We ran r2SCAN+U on Cs2NpBr6 (space group Fm-3m, cubic) and found that its average Bader volume of Cs is 40.8 Å^3, its average Bader volume of Np is 19.3 Å^3 and its average Bader volume of Br is 41.3 Å^3.
When Ta2Mo2C3 (space group C2/m, monoclinic) is calculated with r2SCAN meta-GGA, the average Bader volume of Ta is 11.9 Å^3, the average Bader volume of Mo is 14.3 Å^3 and the average Bader volume of C is 10.3 Å^3.
We ran r2SCAN meta-GGA on CeN (cerium mononitride) (space group Fm-3m, cubic) and found that its average Bader volume of Ce is 18.2 Å^3 and its average Bader volume of N is 14.6 Å^3.
When Ba5As2OS (space group Cmc21) is calculated with r2SCAN+rVV10, the average Bader volume of Ba is 29.2 Å^3, the average Bader volume of As is 46.1 Å^3, the average Bader volume of O is 19.1 Å^3 and the average Bader volume of S is 34.7 Å^3.
We ran r2SCAN+rVV10 on Cu3ZrTe4 (space group P-43m) and found that its average Bader volume of Cu is 16.7 Å^3, its average Bader volume of Zr is 15.0 Å^3 and its average Bader volume of Te is 35.9 Å^3.
When La2NiTiS5 (space group Cmc2_1, orthorhombic) is calculated with r2SCAN meta-GGA, the average Bader volume of La is 20.0 Å^3, the average Bader volume of Ni is 12.1 Å^3, the average Bader volume of Ti is 9.7 Å^3 and the average Bader volume of S is 24.0 Å^3.
When Pd2NiGa (space group Fmmm, orthorhombic) is calculated with r2SCAN meta-GGA, the average Bader volume of Pd is 15.7 Å^3, the average Bader volume of Ni is 11.3 Å^3 and the average Bader volume of Ga is 11.3 Å^3.
We ran r2SCAN+rVV10 on C10H9CuN3O6PV (space group P-1) and found that its average Bader volume of H is 5.5 Å^3.
When BaPd4Ge4 (space group I4/m, tetragonal) is calculated with r2SCAN meta-GGA, the average Bader volume of Ba is 27.8 Å^3, the average Bader volume of Pd is 19.0 Å^3 and the average Bader volume of Ge is 19.1 Å^3.
When Hg3SnTe2Cl6 (space group C2/m) is calculated with r2SCAN+rVV10, the average Bader volume of Hg is 28.2 Å^3, the average Bader volume of Sn is 12.4 Å^3, the average Bader volume of Te is 35.8 Å^3 and the average Bader volume of Cl is 29.9 Å^3.
We ran r2SCAN+rVV10 on Ca2CeThAs4 (space group P2/m, monoclinic) and found that its average Bader volume of Ca is 14.4 Å^3, its average Bader volume of Ce is 20.5 Å^3, its average Bader volume of Th is 22.9 Å^3 and its average Bader volume of As is 35.5 Å^3.
When Ca2LaNi6Zn9 (space group P6/mmm, hexagonal) is calculated with r2SCAN meta-GGA, the average Bader volume of Ca is 13.4 Å^3, the average Bader volume of La is 20.6 Å^3, the average Bader volume of Ni is 15.2 Å^3 and the average Bader volume of Zn is 15.7 Å^3.
We ran r2SCAN+rVV10 on C12H11BrN2O (space group P-1, triclinic) and found that its average Bader volume of C is 9.9 Å^3, its average Bader volume of H is 6.7 Å^3, its average Bader volume of O is 12.7 Å^3, its average Bader volume of N is 15.4 Å^3 and its average Bader volume of Br is 36.2 Å^3.
When La2Cu15Al2 (space group R-3m) is calculated with r2SCAN meta-GGA, the average Bader volume of La is 20.6 Å^3, the average Bader volume of Cu is 14.0 Å^3 and the average Bader volume of Al is 10.8 Å^3.
When LaScSn (space group P4/nmm, tetragonal) is calculated with r2SCAN meta-GGA, the average Bader volume of La is 28.2 Å^3, the average Bader volume of Sc is 15.8 Å^3 and the average Bader volume of Sn is 45.0 Å^3.
We ran r2SCAN+U+rVV10 on CuNi5Br12 (space group C2/m, monoclinic) and found that its average Bader volume of Cu is 11.3 Å^3, its average Bader volume of Ni is 11.0 Å^3 and its average Bader volume of Br is 30.0 Å^3.
We ran r2SCAN meta-GGA on Sc3Ag4Zn4 (space group Immm, orthorhombic) and found that its average Bader volume of Sc is 12.1 Å^3, its average Bader volume of Ag is 21.5 Å^3 and its average Bader volume of Zn is 18.3 Å^3.
We ran r2SCAN meta-GGA on Zr5Pb3 (space group P6_3/mcm, hexagonal) and found that its average Bader volume of Zr is 19.1 Å^3 and its average Bader volume of Pb is 31.2 Å^3.
We ran r2SCAN meta-GGA on Ca2LaNi4Al2 (space group C2/m, monoclinic) and found that its average Bader volume of Ca is 14.3 Å^3, its average Bader volume of La is 23.6 Å^3, its average Bader volume of Ni is 22.8 Å^3 and its average Bader volume of Al is 14.0 Å^3.
We ran r2SCAN meta-GGA on Li2CeO3 (space group Cmmm, orthorhombic) and found that its average Bader volume of Li is 3.4 Å^3, its average Bader volume of Ce is 15.9 Å^3 and its average Bader volume of O is 17.6 Å^3.
We ran r2SCAN meta-GGA on V3PtN (space group Pmmm, orthorhombic) and found that its average Bader volume of V is 10.0 Å^3, its average Bader volume of Pt is 21.1 Å^3 and its average Bader volume of N is 9.4 Å^3.
When Na2BaS2 (space group P-3m1, trigonal) is calculated with r2SCAN+rVV10, the average Bader volume of Na is 10.2 Å^3, the average Bader volume of Ba is 27.7 Å^3 and the average Bader volume of S is 42.5 Å^3.
When Ca2Pd4InGe3 (space group P-4m2, tetragonal) is calculated with r2SCAN meta-GGA, the average Bader volume of Ca is 14.1 Å^3, the average Bader volume of Pd is 22.1 Å^3, the average Bader volume of In is 19.9 Å^3 and the average Bader volume of Ge is 19.4 Å^3.
We ran r2SCAN meta-GGA on Y3Cu2Zn4 (space group C2/m, monoclinic) and found that its average Bader volume of Y is 16.2 Å^3, its average Bader volume of Cu is 20.8 Å^3 and its average Bader volume of Zn is 21.1 Å^3.